First-principles data

crystal & symmetry & system & method & remark & result \\
\hline
calcium-doped HfO2 in the polar Pca2_1 phase, Ca on 6.25% of cation sites with compensating V_O on 3.12% of O sites & - & clamped to the polar phase's (111) plane at -2% biaxial strain, in its own lowest orientation, one quasi-random Hf30Ca2O62 cell & GGA-PBEsol & not checked against measurements & short lattice constant of the pseudocubic cell 4.987 Å; intermediate pseudo-cubic cell parameter 5.057 Å; largest of the three pseudocubic cell lengths 5.193 Å \\
one W atom incorporated in the a-SiC:H network with 42% H & - & Fermi level at mid-gap & HSE06 on r2SCAN geometries & not checked against measurements; the glass is a bond-switching model; no lower charge was tried & ground-state charge state 0.00 e \\
β-Si3N4(0001) with 6.0 OH and 6.0 NH per nm² & - & etch step (*N)2(*NH)SiF + HF(g) + HF(g) → (*N)(*NH)SiF2 + *NH + HF(g) (HF breaking the Si-N back bond (to *N), with a second HF as the proton's relay), 1.50 nm² cell & rev-vdW-DF2//r2SCAN+rVV10 & r2SCAN+rVV10 missed its lab check on barriers; the surface is metastable, as it has a lower form & ΔE‡ relative to the adsorbed reactants 1.17 eV \\
zinc-blende InP & F-43m & S on P's site next to a vacancy of P, charge +1, spin 1/2, about C1 symmetry, nucleus: In with 2 P at 2.63 to 2.71 Å and 2 In at 3.22 to 3.23 Å, 3.22 Å from the atom with the most spin & HSE & this charge is never the stable one & net unpaired spin inside the atomic Voronoi polyhedron 0.155 electrons; PAW-sphere s spin population of the atom -0.007 electrons; net p-electron spin within the atom's projector augmented-wave sphere 0.105 electrons; d-projected spin magnetization within the atom's PAW sphere 0.016 electrons \\
zinc-blende AlSb & - & Pt incorporated on the Al sublattice, with the pure elements as reservoirs & r2SCAN+rVV10 with HSE06 band edges & not checked against measurements & defect formation energy at mid-gap 1.69 eV; q minimizing the formation energy E_f(q) at E_F = E_g/2 above the VBM -1 e \\
a-In–Ga–Zn–O with cation ratio In:Ga:Zn = 5:1:6 & - & O atom (bonded to 1 In and 3 Zn; 2.85 Å from the defect) at interstitial H (charge -1; as a hydroxyl; nearest metals Zn at 2.3 Å, Zn at 2.4 Å, Zn at 2.5 Å, In at 2.5 Å and Zn at 2.8 Å) & r²SCAN & not checked against measurements; a learned potential made the glass; it may ionize in a larger cell; metals trap two of the electrons, and in HSE06 such forms are almost never as stable as charge +1; without the cell's charged background, about 0.2 eV higher per unit of positive charge; with the core hole its sign may differ & initial-state oxygen 1s core-electron binding energy minus its mean value in the film without defects -0.27 eV; initial-state O 1s core-level binding energy shift relative to the same atom in the defect-free structure -0.20 eV \\
clean GaN (10-10) & - & reaction NH2N(CH3)2(g) → NH2* + N(CH3)2* (dissociative adsorption; NH2 goes to the N atom and N(CH3)2 to the Ga atom) at two bonded surface atoms (bare Ga and bare N), 1.32 nm² cell & r2SCAN+rVV10 & - & ZPE contribution to the adsorption energy of the precursor state before reaction 0.11 eV; ΔZPE of reaction (separated reactants → product) 0.02 eV \\
ceria (CeO2) & Fm-3m & Sc on Ce's site, net spin 1 μB at charge 0 and 0 μB at charge -1 & HSE06 + one-dimensional multiphonon theory & from an extrapolated curve; near or past the s-wave limit, so it only shows fast capture; such values missed their lab check badly, and real capture can be far faster & hole capture cross-section σ_p at 300 K via direct multiphonon emission, defect charge q = -1 before capture 4.8e-14 cm²; hole capture cross-section σ_p at 150 K via direct multiphonon emission, defect charge q = -1 before capture 9e-14 cm²; hole capture cross-section σ_p at 450 K via direct multiphonon emission, defect charge q = -1 before capture 3.2e-14 cm²; nonradiative hole capture coefficient at 300 K, direct multiphonon emission, for a centre initially in charge state -1 4.8e-07 cm³/s; thermal activation energy of σ_p near 300 K, hole capture by the defect in charge state -1 -0.02 eV \\
first intermediate in the aqueous cleavage of the Si-N bond of Si(NH2)F2-NHSiH3 (a cluster model of silicon nitride) by F⁻ with NH4⁺ & - & 3 further explicit waters, etchant at 1 mol/L, its parts already together, associative path; at this point: adduct & ωB97M-V/SMD//B3LYP-D4 & - & Wiberg bond index of the Si–N bond to the leaving group 0.77; charge of the central Si in Knizia's intrinsic atomic orbital scheme 1.90 e; intrinsic atomic orbital (IAO) charge of the departing nitrogen -1.19 e \\
Ti3SiC2 & P63/mmc & H in an interstitial position, most stable site, H taken from H2 gas & RPBE on rescaled r2SCAN geometries & not checked against measurements & solution energy without ZPE correction 0.53 eV; solution energy with zero-point vibrational energy (ZPVE) evaluated at the r2SCAN level 0.52 eV \\
clean (0001) surface of ruthenium & - & one impact of a neutral 25 eV F atom, incident along the normal, on a line that passes 0.77 Å from Ru at the top and 1.30 Å from Ru 2.0 Å below the top, slab at 0 K, at the moment of the greatest force on the projectile & r2SCAN molecular dynamics & one trajectory, not a mean & F_projectile 81.9 eV/Å; d(projectile–nearest Ru) 1.27 Å; depth of the incident particle beneath the highest host atom (negative when above) -0.91 Å; projectile kinetic energy 9.46 eV \\
Ti on Si's site with added H near the interface of HfO2/SiO2 on Si0.75Ge0.25(001) strained to Si & - & 3.2 Å into the Si0.75Ge0.25 from interface 1, the upper (001) face of Si0.75Ge0.25 against SiO2 & HISS & one site in one model; the passivant doesn't stay bonded at the defect; includes a wider rearrangement of the stack; not checked against measurements & thermodynamic charge transition level ε(+1/0) referenced to the Si0.75Ge0.25 valence band maximum 0.27 eV; thermodynamic charge transition level ε(+1/-1) referenced to the Si0.75Ge0.25 valence band maximum 0.42 eV; thermodynamic charge transition level ε(0/-1) referenced to the Si0.75Ge0.25 valence band maximum 0.57 eV \\